Calculated properties

Ga<sub>2</sub>Co<sub>4</sub>Ca<sub>3</sub> in C2/m by r²SCAN -> Ca 3d contribution to N(E<sub>F</sub>) in states per eV per Ca atom 0.15, Co 3d contribution to N(E<sub>F</sub>) in states per eV per Co atom 0.36, Ga 4s contribution to N(E<sub>F</sub>) in states per eV per Ga atom 0.023, Ga 4p contribution to N(E<sub>F</sub>) in states per eV per Ga atom 0.42
AuNiAs<sub>2</sub> in P-3m1 by r²SCAN -> bulk modulus B<sub>0</sub> 122 GPa